tantalum niobium sulfide TaNbS [P4mm], 1 + 1 superlattice by LDA → near-Fermi-level density of states (DOS, window half-width ≈ 0.4 eV) 0.558 states/eV per atom
Sc6AsPS4 [Pmmm], 1 + 1 superlattice by BEEF-vdW → near-Fermi-level density of states (DOS, window half-width ≈ 0.4 eV) 0.472 states/eV per atom
alpha-MoB2 [P6/mmm] by rVV10 → near-Fermi-level density of states (DOS, window half-width ≈ 0.4 eV) 0.496 states/eV per atom
Zr3Pb [P63/mmc] by r²SCAN+rVV10 → near-Fermi-level density of states (DOS, window half-width ≈ 0.4 eV) 0.917 states/eV per atom
tantalum silicide TaSi [Pnma] by HSE06 → near-Fermi-level density of states (DOS, window half-width ≈ 0.4 eV) 0.391 states/eV per atom
vanadium monoboride (VB) [Pnma] by WC → near-Fermi-level density of states (DOS, window half-width ≈ 0.4 eV) 0.309 states/eV per atom
Y-Au-Mg compound Y2AuMg [Fm-3m] by LAK → near-Fermi-level density of states (DOS, window half-width ≈ 0.4 eV) 0.681 states/eV per atom
YPd2SiP [I4mm] by HSE06 → near-Fermi-level density of states (DOS, window half-width ≈ 0.4 eV) 0.279 states/eV per atom
A15 triniobium aluminide by PBEsol → near-Fermi-level density of states (DOS, window half-width ≈ 0.4 eV) 1.283 states/eV per atom
Au-Al-Sn compound AuAlSn [P42/mmc], 1 + 1 superlattice by PBEsol → near-Fermi-level density of states (DOS, window half-width ≈ 0.4 eV) 0.287 states/eV per atom, polycrystalline shear modulus in the Voigt-Reuss-Hill approximation 15.96 GPa, aggregate Young's modulus Y (VRH) 45.09 GPa, Voigt-Reuss-Hill Poisson ratio ν_VRH 0.413, longitudinal sound velocity v_l (polycrystalline) 3.487 km/s, transverse elastic wave velocity in the polycrystal 1.344 km/s
Sr2Pt6BC [P4mm], 1 + 1 superlattice by LDA → near-Fermi-level density of states (DOS, window half-width ≈ 0.4 eV) 0.297 states/eV per atom
Co-Pt-Ni compound Co4PtNi [P6/mmm] by PBEsol → near-Fermi-level density of states (DOS, window half-width ≈ 0.4 eV) 1.103 states/eV per atom, spin polarisation near the Fermi level -71.11 %, largest on-site spin moment 1.730 μ_B, local orbital moment on the most magnetic species 0.043 μ_B
Zr-Ta-W-Au compound Zr4TaWAu2 [Pmma], 2 + 2 superlattice by PBEsol → near-Fermi-level density of states (DOS, window half-width ≈ 0.4 eV) 0.898 states/eV per atom
MnSeS [P-3m1], 2 + 2 superlattice by mBEEF → near-Fermi-level density of states (DOS, window half-width ≈ 0.4 eV) 0.208 states/eV per atom, spin polarisation near the Fermi level 73.75 %, largest on-site spin moment 3.332 μ_B
TiSeS [Imma], 1 + 1 superlattice by BLYP → near-Fermi-level density of states (DOS, window half-width ≈ 0.4 eV) 0.261 states/eV per atom
calcium lanthanum copper germanide CaLaCu2Ge4 [Amm2] by PBEsol → near-Fermi-level density of states (DOS, window half-width ≈ 0.4 eV) 0.330 states/eV per atom
Ca-Cu-Sn compound CaCu2Sn2 [C2/m] by r²SCAN+D3(BJ) → near-Fermi-level density of states (DOS, window half-width ≈ 0.4 eV) 0.338 states/eV per atom
V-Zn-Al-Ga compound VZnAlGa [Pmm2], 2 + 2 superlattice by vdW-DF → near-Fermi-level density of states (DOS, window half-width ≈ 0.4 eV) 0.582 states/eV per atom
ε-tantalum mononitride [P-62m] by LDA (VWN) → near-Fermi-level density of states (DOS, window half-width ≈ 0.4 eV) 0.123 states/eV per atom
MoCrNi [Imma] by r²SCAN-L → near-Fermi-level density of states (DOS, window half-width ≈ 0.4 eV) 1.182 states/eV per atom
ordered Hf0.5Ti0.5In0.5Al0.25Ga0.25 [Pmm2], 1 + 1 superlattice by r²SCAN+SOC → near-Fermi-level density of states (DOS, window half-width ≈ 0.4 eV) 0.665 states/eV per atom
scandium thallium copper oxide ScTlCu2O4 [P-3m1], 1 + 1 superlattice by r²SCAN → near-Fermi-level density of states (DOS, window half-width ≈ 0.4 eV) 0.380 states/eV per atom
Li4CaPbP2H2 [Amm2], 1 + 1 superlattice by LDA → near-Fermi-level density of states (DOS, window half-width ≈ 0.4 eV) 0.100 states/eV per atom
ordered HfNbCSe0.5S0.5 [P3m1], 2 + 2 superlattice by PBEsol → near-Fermi-level density of states (DOS, window half-width ≈ 0.4 eV) 0.352 states/eV per atom
Fe-Co-Ni compound FeCoNi2 [P4/mmm] by LDA → near-Fermi-level density of states (DOS, window half-width ≈ 0.4 eV) 0.946 states/eV per atom, spin polarisation near the Fermi level -37.55 %, largest on-site spin moment 2.600 μ_B
Ga2GeTe [R-3m] by LDA → near-Fermi-level density of states (DOS, window half-width ≈ 0.4 eV) 0.477 states/eV per atom
Cr-Fe-Co-Ru compound CrFeCoRu [I-4m2], 1 + 1 superlattice by LDA → near-Fermi-level density of states (DOS, window half-width ≈ 0.4 eV) 1.380 states/eV per atom, spin polarisation near the Fermi level -1.31 %, largest on-site spin moment 0.646 μ_B
titanium vanadium nitride TiVN2 [R-3m], 1 + 1 superlattice by WC → near-Fermi-level density of states (DOS, window half-width ≈ 0.4 eV) 0.586 states/eV per atom
Pt-Ag-Au compound Pt6AgAu [P4/mmm], 1 + 1 superlattice by r²SCAN → near-Fermi-level density of states (DOS, window half-width ≈ 0.4 eV) 0.888 states/eV per atom
Zr4CuP [P4/mcc] by MS-B86bl → near-Fermi-level density of states (DOS, window half-width ≈ 0.4 eV) 0.892 states/eV per atom
FeNiZn4CdAg [Pmmm], 1 + 1 superlattice by r²SCAN → near-Fermi-level density of states (DOS, window half-width ≈ 0.4 eV) 0.409 states/eV per atom, spin polarisation near the Fermi level -24.99 %, largest on-site spin moment 2.718 μ_B
D0a Cu3Ti by HISS → near-Fermi-level density of states (DOS, window half-width ≈ 0.4 eV) 0.447 states/eV per atom